Calculated properties

formula, space group, functional, result
BaZnAm₂O₅, I4/mcm, r2SCAN, per-atom electron population of the occupied Am(5f) states 6.2; DOS-weighted average of E − E_VBM over occupied Am 5f states -0.93 eV; per-atom electron population of the occupied O(2p) states 5.0; DOS-weighted average of E − E_VBM over occupied O 2p states -3.67 eV
Zr2Ti4Zn3C3, C2/c, r2SCAN, per-atom electron population of the occupied C(2p) states 3.3; centroid of the occupied C 2p PDOS (EF = 0) -3.35 eV
K₄HfO₄, P-1, r2SCAN, per-atom electron population of the occupied K(3p) states 6.0; DOS-weighted average of E − E_VBM over occupied K 3p states -12.21 eV; per-atom electron population of the occupied Hf(5d) states 2.0; DOS-weighted average of E − E_VBM over occupied Hf 5d states -1.46 eV; per-atom electron population of the occupied O(2p) states 5.1; DOS-weighted average of E − E_VBM over occupied O 2p states -0.85 eV
TiCoRuGe, F-43m, r2SCAN, per-atom electron population of the occupied Ti(3d) states 2.9; centroid of the occupied Ti 3d PDOS (EF = 0) -2.73 eV; per-atom electron population of the occupied Co(3d) states 7.9; centroid of the occupied Co 3d PDOS (EF = 0) -2.45 eV; per-atom electron population of the occupied Ru(4d) states 7.5; centroid of the occupied Ru 4d PDOS (EF = 0) -2.97 eV
Ba₂Ag₃InSb₄, P-4m2, r2SCAN+rVV10, per-atom electron population of the occupied Ba(5p) states 6.0; centroid of the occupied Ba 5p PDOS (EF = 0) -14.31 eV; per-atom electron population of the occupied Ag(4d) states 9.8; centroid of the occupied Ag 4d PDOS (EF = 0) -5.17 eV; per-atom electron population of the occupied In(5s) states 1.4; centroid of the occupied In 5s PDOS (EF = 0) -5.80 eV
Ca₂LaZn₂, Cmcm, r2SCAN, per-atom electron population of the occupied La(5d) states 3.0; centroid of the occupied La 5d PDOS (EF = 0) -1.39 eV; per-atom electron population of the occupied La(4f) states 0.2; centroid of the occupied La 4f PDOS (EF = 0) -0.80 eV; per-atom electron population of the occupied Zn(3d) states 10; centroid of the occupied Zn 3d PDOS (EF = 0) -7.20 eV
Ag3RuBr7, Cm, r2SCAN+rVV10, per-atom electron population of the occupied Ag(4d) states 9.9; centroid of the occupied Ag 4d PDOS (EF = 0) -2.63 eV; per-atom electron population of the occupied Ru(4d) states 6.6; centroid of the occupied Ru 4d PDOS (EF = 0) -2.99 eV; per-atom electron population of the occupied Br(4p) states 5.3; centroid of the occupied Br 4p PDOS (EF = 0) -2.74 eV
Hf₂ON₂, P1, r2SCAN, per-atom electron population of the occupied Hf(5d) states 1.9; DOS-weighted average of E − E_VBM over occupied Hf 5d states -3.43 eV; per-atom electron population of the occupied O(2p) states 5.0; DOS-weighted average of E − E_VBM over occupied O 2p states -4.14 eV; per-atom electron population of the occupied N(2p) states 4.2; DOS-weighted average of E − E_VBM over occupied N 2p states -2.30 eV
LaZn₃As₃, P6₃/m, r2SCAN+rVV10, per-atom electron population of the occupied La(5d) states 2.1; per-atom electron population of the occupied La(4f) states 0.3; DOS-weighted average of E − E_VBM over occupied La 4f states -1.85 eV; per-atom electron population of the occupied Zn(3d) states 10; DOS-weighted average of E − E_VBM over occupied Zn 3d states -7.51 eV; per-atom electron population of the occupied As(4s) states 1.7
YbNiCu4, F-43m, r2SCAN, per-atom electron population of the occupied Cu(3d) states 9.7; centroid of the occupied Cu 3d PDOS (EF = 0) -3.27 eV
AsSe, P212121, r2SCAN+rVV10, per-atom electron population of the occupied As(4s) states 1.8; DOS-weighted average of E − E_VBM over occupied As 4s states -10.50 eV; per-atom electron population of the occupied As(4p) states 2.9; per-atom electron population of the occupied Se(4p) states 4.3; DOS-weighted average of E − E_VBM over occupied Se 4p states -2.89 eV
AgAu₃ZnGa, P2₁/m, r2SCAN, per-atom electron population of the occupied Ga(4s) states 1.4; centroid of the occupied Ga 4s PDOS (EF = 0) -6.44 eV; per-atom electron population of the occupied Ga(4p) states 2.5; centroid of the occupied Ga 4p PDOS (EF = 0) -4.14 eV
Ca₃MgIn, Cmcm, r2SCAN, per-atom electron population of the occupied In(5s) states 1.7; centroid of the occupied In 5s PDOS (EF = 0) -5.20 eV; per-atom electron population of the occupied In(5p) states 3.7; centroid of the occupied In 5p PDOS (EF = 0) -1.29 eV
C7H10O4S2, Cc, r2SCAN+rVV10, per-atom electron population of the occupied C(2p) states 2.7; DOS-weighted average of E − E_VBM over occupied C 2p states -5.41 eV; per-atom electron population of the occupied H(1s) states 0.6; DOS-weighted average of E − E_VBM over occupied H 1s states -5.27 eV; per-atom electron population of the occupied O(2p) states 4.5; DOS-weighted average of E − E_VBM over occupied O 2p states -3.76 eV
Co₂₂B₆Sb, Fm-3m, r2SCAN, per-atom electron population of the occupied Sb(5p) states 3.5; centroid of the occupied Sb 5p PDOS (EF = 0) -5.67 eV
GdGa, Cmcm, r2SCAN, per-atom electron population of the occupied Gd(5d) states 2.0; centroid of the occupied Gd 5d PDOS (EF = 0) -1.50 eV; per-atom electron population of the occupied Gd(4f) states 7.0; centroid of the occupied Gd 4f PDOS (EF = 0) -5.21 eV; per-atom electron population of the occupied Ga(4s) states 1.1; centroid of the occupied Ga 4s PDOS (EF = 0) -6.09 eV
LaFeTeO₆, P-31c, r2SCAN+U, per-atom electron population of the occupied La(5d) states 1.0; DOS-weighted average of E − E_VBM over occupied La 5d states -3.10 eV; per-atom electron population of the occupied La(4f) states 0.2; DOS-weighted average of E − E_VBM over occupied La 4f states -2.00 eV; per-atom electron population of the occupied Fe(3d) states 5.6; DOS-weighted average of E − E_VBM over occupied Fe 3d states -5.55 eV
MgMnInO₄, P4₁22, r2SCAN+U, per-atom electron population of the occupied O(2p) states 5.1; DOS-weighted average of E − E_VBM over occupied O 2p states -3.51 eV
(H₃O)AsF₆, P-1, r2SCAN+rVV10, per-atom electron population of the occupied H(1s) states 0.4; DOS-weighted average of E − E_VBM over occupied H 1s states -6.83 eV; per-atom electron population of the occupied As(4s) states 0.6; DOS-weighted average of E − E_VBM over occupied As 4s states -8.51 eV; per-atom electron population of the occupied As(4p) states 0.9; DOS-weighted average of E − E_VBM over occupied As 4p states -4.54 eV
Cs₅Pb₂S₄, C2/m, r2SCAN+rVV10, per-atom electron population of the occupied Cs(5p) states 5.9; centroid of the occupied Cs 5p PDOS (EF = 0) -10.24 eV; per-atom electron population of the occupied Pb(6s) states 1.8; centroid of the occupied Pb 6s PDOS (EF = 0) -8.62 eV; per-atom electron population of the occupied Pb(6p) states 2.1; per-atom electron population of the occupied S(3p) states 5.1
BiAlTeCl₄, I-4, r2SCAN+rVV10, per-atom electron population of the occupied Bi(6s) states 1.9; DOS-weighted average of E − E_VBM over occupied Bi 6s states -9.84 eV; per-atom electron population of the occupied Bi(6p) states 2.3; per-atom electron population of the occupied Al(3p) states 1.5; per-atom electron population of the occupied Te(5s) states 1.9; DOS-weighted average of E − E_VBM over occupied Te 5s states -9.69 eV
Ca₈Rh₂Sn, C2/m, r2SCAN, per-atom electron population of the occupied Rh(4d) states 9.1; centroid of the occupied Rh 4d PDOS (EF = 0) -1.79 eV; per-atom electron population of the occupied Sn(5s) states 1.8; centroid of the occupied Sn 5s PDOS (EF = 0) -6.96 eV; per-atom electron population of the occupied Sn(5p) states 4.4; centroid of the occupied Sn 5p PDOS (EF = 0) -1.55 eV
WMnAs2, Pmn21, r2SCAN, per-atom electron population of the occupied As(4p) states 3.6; centroid of the occupied As 4p PDOS (EF = 0) -4.37 eV
SbOF₃, Cmcm, r2SCAN+rVV10, per-atom electron population of the occupied F(2p) states 5.6; DOS-weighted average of E − E_VBM over occupied F 2p states -3.20 eV